Calculated properties

Formula; Symmetry; Functional; Mass density [g/cm³]; Decomposition energy ΔEd (compound minus competing phases) [meV/atom]; Cohesive energy [eV per atom]
NaGaTi2O6; Amm2; DFT-r2SCAN; 3.90; 50; 5.82
CsTaB₂O₆; #31; DFT-r2SCAN; 4.90; -35; 6.60